At the HSE06 level, Sr$_3$InGaSn$_2$ [No. 44] shows a theoretical E$_{gap}$ of 0.00 eV.
According to HSE06, TiMo$_3$N$_4$ [No. 221] has a theoretical E$_{gap}$ of 0.00 eV.
At the HSE06 level, Cs2RbAg2Br7 [I4/mmm] shows a theoretical E$_{gap}$ of 0.00 eV.
At the HSE06 level, Na$_2$IrAgH$_6$ [No. 164] shows a theoretical E$_{gap}$ of 3.28 eV.
According to HSE06, CaSnGe$_2$O$_6$ [No. 15] has a theoretical E$_{gap}$ of 2.57 eV.
According to HSE06, TlAc$_2$PaS$_6$ [No. 146] has a theoretical E$_{gap}$ of 2.43 eV.
At the r2SCAN level, Sr$_2$Pd$_2$Ge$_3$ [No. 63] shows a theoretical E$_{gap}$ of 0.00 eV.
According to HSE06, Rb$_3$Sc$_2$TiSe$_6$ [No. 12] has a theoretical E$_{gap}$ of 1.90 eV.